According to optB86b-vdW, cubic Mo6CuAg (Pm-3, no. 200) has a density of electronic states g(E) within roughly 0.2 eV on either side of the Fermi level of 0.841 states/eV per atom.
At the vdW-DF level, Li2HfI6 (R-3) (remark: doubtful) shows an electron band mass of 1.73 m_0.
At the GGA-PBEsol level, monoclinic InGa3Al2Sb6 (Cm, no. 8) shows a wavenumber of the lowest-lying optical phonon at the Brillouin zone centre (negative if imaginary) of 31.92 cm^-1.
According to r²SCAN, monoclinic Nb5Ta (C2/m, no. 12) has a theoretical electronic band gap of 0.00 eV.
At the HSE level, 8H-silicon carbide shows a theoretical smallest valence-to-conduction band gap at the same k-point of 3.880 eV. When SiC (cubic, F-43m) is measured, the smallest direct gap is 6.0 eV (300 K).
According to r²SCAN+D3(BJ), Hg2AsI2 (P-1) has a volume of 33.8 Å³ per atom.
According to PBEsol+D3, Cd4MgS4Se (R3m) has a volume of 24.2 Å³ per atom.
At the HSE level, A15 V3Pt (Pm-3n, no. 223) (+1.5% uniaxial strain along [110]) shows a wavenumber of the lowest-lying optical phonon at the Brillouin zone centre (negative if imaginary) of 115.0 cm^-1.
According to HSE, monoclinic Ag2PbSnS2Se2 (C2, no. 5) has a theoretical smallest valence-to-conduction band gap at the same k-point of 2.252 eV.
According to PET-OMat-S (machine-learned potential), rhombohedral RuPtNiSi3 (R3m, no. 160) has a wavenumber of the lowest-lying optical phonon at the Brillouin zone centre (negative if imaginary) of 71.23 cm^-1.
According to r²SCAN, cubic ZrIrLiAl (F-43m, no. 216) has a ΔHf of -0.79 eV atom⁻¹.
According to HSE, monoclinic Ca3Mg3Ag2Au4 (Cm, no. 8) has a volume of 22.8 Å³ per atom.
At the GGA-PBEsol level, tetragonal Au6In (P4/mmm, no. 123) (on the lattice of Au6Ag) shows a density of electronic states g(E) within roughly 0.2 eV on either side of the Fermi level of 0.307 states/eV per atom.
At the HSE level, orthorhombic BeZn3SeTeS2 (Pmm2, no. 25) shows a wavenumber of the lowest-lying optical phonon at the Brillouin zone centre (negative if imaginary) of 61.08 cm^-1.
At the r²SCAN level, tetragonal BaSrLa4Zn2O10 (I422, no. 97) (remark: without LO-TO splitting) shows a highest Γ-point phonon frequency of 633 cm^-1.
At the GLLB-SC level, zincblende magnesium telluride (+1% uniaxial strain along [110]) shows a theoretical smallest valence-to-conduction band gap at the same k-point of 4.434 eV. Measurements on unstrained MgTe (zincblende, F-43m) find a band gap of 3.4 eV (direct, low temperature).